DFT results

## Sr₂ZnBiSb in P2₁/m, monoclinic
r²SCAN+rVV10 results
absorptive part of the interband relative permittivity at 3 eV: 14
absorptive part of the interband relative permittivity at 5 eV: 7.7

## Ca₂Cu₃Zn₄ in Fmmm, orthorhombic
DFT (r2SCAN) results
absorptive part of the interband relative permittivity at 0.5 eV: 124
absorptive part of the interband relative permittivity at 0.75 eV: 62
absorptive part of the interband relative permittivity at 1 eV: 37
absorptive part of the interband relative permittivity at 1.25 eV: 28
absorptive part of the interband relative permittivity at 1.5 eV: 20
absorptive part of the interband relative permittivity at 2 eV: 16

## Rh₃Zn₇ in C2/m, monoclinic
DFT (r2SCAN) results
absorptive part of the interband relative permittivity at 0.5 eV: 49
absorptive part of the interband relative permittivity at 0.75 eV: 32
absorptive part of the interband relative permittivity at 1 eV: 32
absorptive part of the interband relative permittivity at 1.25 eV: 27
absorptive part of the interband relative permittivity at 1.5 eV: 22
absorptive part of the interband relative permittivity at 2 eV: 13

## YSc₃Pt₂ in Pmc2₁, orthorhombic
DFT (r2SCAN) results
absorptive part of the interband relative permittivity at 0.5 eV: 69
absorptive part of the interband relative permittivity at 0.75 eV: 34
absorptive part of the interband relative permittivity at 1 eV: 19
absorptive part of the interband relative permittivity at 1.25 eV: 17
absorptive part of the interband relative permittivity at 1.5 eV: 20
absorptive part of the interband relative permittivity at 2 eV: 17

## NdRuSi₂ in P2₁/m, monoclinic
DFT (r2SCAN) results
absorptive part of the interband relative permittivity at 0.5 eV: 34
absorptive part of the interband relative permittivity at 0.75 eV: 29
absorptive part of the interband relative permittivity at 1 eV: 17
absorptive part of the interband relative permittivity at 1.25 eV: 17
absorptive part of the interband relative permittivity at 1.5 eV: 16
absorptive part of the interband relative permittivity at 2 eV: 13

## L10 FeNi
DFT (r2SCAN) results
absorptive part of the interband relative permittivity at 3 eV: 15
absorptive part of the interband relative permittivity at 5 eV: 5.1

## La₂Ir₄GaGe₃ in P4̄m2, tetragonal
DFT (r2SCAN) results
absorptive part of the interband relative permittivity at 3 eV: 14
absorptive part of the interband relative permittivity at 5 eV: 9.7

## La3Pd4Si2 in C2/m
DFT (r2SCAN) results
absorptive part of the interband relative permittivity at 3 eV: 9.9
absorptive part of the interband relative permittivity at 5 eV: 7.6

## Ni₃Zn in Pm3̄m, cubic
DFT (r2SCAN) results
absorptive part of the interband relative permittivity at 3 eV: 8.6
absorptive part of the interband relative permittivity at 5 eV: 7.6

## Y₂AuSi₃ in Fmmm, orthorhombic
DFT (r2SCAN) results
absorptive part of the interband relative permittivity at 0.5 eV: 40
absorptive part of the interband relative permittivity at 0.75 eV: 24
absorptive part of the interband relative permittivity at 1 eV: 19
absorptive part of the interband relative permittivity at 1.25 eV: 20
absorptive part of the interband relative permittivity at 1.5 eV: 17
absorptive part of the interband relative permittivity at 2 eV: 23

## La₃Ni₂Rh₂Ge₄ in Immm, orthorhombic
DFT (r2SCAN) results
absorptive part of the interband relative permittivity at 3 eV: 11
absorptive part of the interband relative permittivity at 5 eV: 8.9

## Sc₄CO₃ in Pm3̄m, cubic
DFT (r2SCAN) results
absorptive part of the interband relative permittivity at 0.5 eV: 28
absorptive part of the interband relative permittivity at 0.75 eV: 20
absorptive part of the interband relative permittivity at 1 eV: 5.2
absorptive part of the interband relative permittivity at 1.25 eV: 3.6
absorptive part of the interband relative permittivity at 1.5 eV: 4.0
absorptive part of the interband relative permittivity at 2 eV: 1.8